DFT results

formula & symmetry & case & functional & remark & theoretical band gap [eV] & measured \\
\hline
rhombohedral ordered Cd₀.₅Hg₀.₅S & R3m & under an applied pressure of 6 GPa & TASK & - & 1.2 & - \\
Hf3S4Te2 & C2/m & +2% biaxial strain in the (100) plane & HISS & doubtful & 0.3 & - \\
cubic ordered Ga₀.₇₅Al₀.₂₅N & P-43m & ε_biax = +1.6% in the (001) plane & GGA-PBEsol & - & 2.1 & Ga0.75Al0.25N (alloy, amorphous): optical gap 4.1 eV (film, from transmission cutoff near 300 nm, UV-visible transmission) \\
cubic ordered KMg₀.₅Zn₀.₅F₃ & Fm-3m & - & r²SCAN & - & 6.6 & - \\